compound	space group	method	total magnetic moment per atom [μB/atom]
La₃Si₃Zn	Imm2, orthorhombic	DFT (r2SCAN)	0.00